DFT results

HSE06 on r²SCAN+rVV10 geometries predicts that a polar o-phase (Pca21) Hf0.5Zr0.5O2 (100) film with 6 layers of metal ions and vacuum on both sides (polar axis c, Hf and Zr in alternate planes, with 1 × (O replaced by NH) on each face per 26 Å² cell) (remark: not checked against measurements; sensitive to the arrangement of H; the k-mesh can miss a band edge) has an electron affinity (from the bulk band edge, polarization's positive face) of 1.84 eV and an electron affinity (from the bulk band edge, polarization's negative face) of 2.06 eV.
RPBE predicts that the bcc W(110) / 7 atomic planes of N-terminated rock-salt TiN(111) / fcc Cu(111) junction (listed from the bottom up, matched at 10:9:12 surface cells, strained by up to 2.2%, each crystal's close-packed rows turned from the last one's by 0° then 29°) (remark: the same calculation in r2SCAN missed its lab check; an idealized interface) has a work of adhesion (between the lower W and the TiN) of 3.90 J/m² and a work of adhesion (between the TiN and the upper Cu) of 1.18 J/m².
PBEsol ΔSCF on r²SCAN+rVV10 geometries predicts that a Ge atom (in GeH3; bonded to 3 H, and to 3 Mo of the surface) of reacted GeH4 (split into GeH3 (on Mo) and H (on Mo)) on Mo(110), with half a layer of O in threefold hollows (2×1) (coverage 0.89 per nm²) (remark: its lab check passed, but had no case like this; a 3p hole stands in for the 3d one; other products may be lower) has a core-level Ge 3d5/2 binding energy (from the Fermi level, calibrated to one measured line) of 29.23 eV.
HSE06 (partly with r²SCAN force constants) + T-matrix and Boltzmann transport predicts that Al on C's site in 4H-SiC (space group P63mc) (4H polytype, hexagonal (h) C site, charge -1, no free-carrier scattering, averaged over directions) (remark: the same calculation in r2SCAN missed its lab check on dopants that give free carriers; the defect's scattering is probably a little low; from a small supercell, whose images affect the defect strongly) has a threshold defect concentration (lowering the lattice thermal conductivity at 300 K by 10%) of 3.7e+18 cm⁻³ and a threshold defect concentration (lowering the lattice thermal conductivity at 300 K by 50%) of 7.4e+19 cm⁻³.
ωB97X-D3(BJ) predicts that the reactant complex of the gas-phase oxidative addition Ru(acac)2(CO) + HCl → RuH(acac)2Cl(CO) (singlet; acac: acetylacetonate) has an entropy at 298 K and 1 bar relative to the separated reactants of -128.6 J/(mol K) and a total Hirshfeld charge on the first reactant's atoms of -0.18 e.
transition-state theory on ωB97M(2)//ωB97M-V predicts that the gas-phase reaction Hf(OEt)4 → HfH(OEt)3 + MeCHO (remark: not checked against measurements; the saddle lies below the separated products) has a log10 of the high-pressure rate constant in s⁻¹ (200 °C) of -10.4, a log10 of the high-pressure rate constant in s⁻¹ (300 °C) of -6.4 and a log10 of the high-pressure rate constant in s⁻¹ (400 °C) of -3.5.
HSE06 on r²SCAN geometries predicts that a Ga atom (bonded to 5 O at 1.84 to 2.05 Å) in a-InGaO (In:Ga = 1:5) (defect-free, quenched sample 2) (remark: such values missed their lab check; a learned potential made the glass) has a quadrupole coupling C_Q of ⁷¹Ga of 18.8 MHz.
DFT-r2SCAN predicts that an In atom (bonded to 5 O; to 6 O without the defect; 2.37 Å from the defect) at an O vacancy (charge 0; the missing O was bonded to 4 In; nearest metals In at 1.6 Å, In at 1.8 Å, In at 2.4 Å, In at 2.5 Å and In at 3.7 Å) in amorphous In2O3 (remark: such values missed their lab check, which had only other elements; a learned potential made the glass) has a quadrupole coupling C_Q of ¹¹⁵In of 245 MHz and a field-gradient asymmetry η of 0.29.
RPBE + dilute-defect thermodynamics predicts that a missing Si atom in diplatinum silicide (Pt2Si) (space group I4/mmm) (remark: the same calculation in r2SCAN missed its lab check on diffusion in compounds) has an effective (Arrhenius) formation energy at 300 °C (stoichiometric crystal) of 1.05 eV, an effective (Arrhenius) formation energy at 300 °C (0.2 at.% excess Pt) of 0.00 eV and an effective (Arrhenius) formation energy at 300 °C (0.2 at.% excess Si) of 2.82 eV.
r²SCAN on HSE06 geometries gives Si-site As in β-silicon nitride (charge 0, spin 1/2, about Cs symmetry) (remark: this charge is never the stable one) a net spin on all the As atoms of 0.30 electrons, a net spin on all the N atoms of 0.61 electrons and a net spin on all the Si atoms of 0.09 electrons.
rev-vdW-DF2 gives a 4-atom Mg cluster on bare α-Al2O3(0001) (lowest form found, unreacted with the surface) (remark: the same calculation in r2SCAN+rVV10 missed its lab check; the flat form isn't level) a binding energy per atom against isolated adatoms (positive if bound) of 0.20 eV, an energy to detach one atom as an isolated adatom of -0.08 eV, an energy per atom relative to the bulk metal of -0.06 eV, a binding energy per atom against free atoms (positive if bound) of 1.43 eV and an energy to split into adsorbed clusters of 2 and 2 atoms of 1.08 eV.
DD-r²SCAN predicts that Li on Al's site in wurtzite AlN (space group P63mc) (in its lowest form at each charge) (remark: not checked against measurements) has a relaxation volume (charge -1, Fermi level at the valence band top) of 3.7 Å³, a relaxation volume (charge -1, Fermi level at the conduction band bottom) of -3.3 Å³, a slope of the formation energy with tensile biaxial strain in the (001) plane (charge -1, Fermi level at the valence band top) of -239 meV/% and a slope of the formation energy with tensile strain under uniaxial stress along [100] (charge -1, Fermi level at the valence band top) of -85 meV/%.
LAK predicts that LiPdIn2 (space group Fm-3m) (r2SCAN structure) has a product ρλ of resistivity and mean free path (constant mean free path) of 12.5 ×10⁻¹⁶ Ω m².
DLPNO-CCSD(T)/CBS//B3LYP-D4 plus ωB97M-V/SMD solvation gives the aqueous cleavage of the Si-H bond of Si(OSiH3)(SiH3)2-H (a cluster model of silicon's native oxide) by water (3 further explicit waters, in pure water, associative path) (remark: this method missed its lab check) a Gibbs energy of the reactant complex relative to the separated reactants (25 °C) of 25.8 kJ/mol, a Gibbs energy of the intermediate relative to the separated reactants (adduct, 25 °C) of 110.9 kJ/mol, a Gibbs energy of the second transition state relative to the separated reactants (Si-H breaks and H transfer, 25 °C) of 106.6 kJ/mol and a Gibbs energy of the product complex relative to the separated reactants (25 °C) of -56.3 kJ/mol.
one-shot HSE06 on r²SCAN+rVV10 orbitals and geometries predicts that a substrate-free film of 5 cation planes cut parallel to (100) from a halite-type MgO crystal (Fm-3m) (bare) (remark: not checked against measurements; the k-mesh can miss a band edge) has an ionisation energy (mean of both faces) of 6.26 eV, an electron affinity (mean of both faces) of 1.19 eV and a theoretical band gap (counting any surface states) of 5.06 eV.
DFT-r2SCAN gives an O atom (bonded to 1 In and 2 Ga; 3.07 Å from the defect) at an O vacancy (charge 0; the missing O was bonded to 2 In and 1 Ga; nearest metals In at 1.5 Å, Ga at 1.9 Å, Zn at 3.0 Å, In at 3.1 Å and Ga at 3.4 Å) in low-density a-InGaZnO4 (ρ = 4.75 g/cm³) (remark: not checked against measurements; a learned potential made the glass; includes a lasting rearrangement of the glass; with the core hole its sign may differ) an initial-state O 1s binding-energy shift (relative to its element's mean in the defect-free film) of -0.15 eV and an initial-state O 1s binding-energy shift (relative to the same atom without the defect) of -0.22 eV.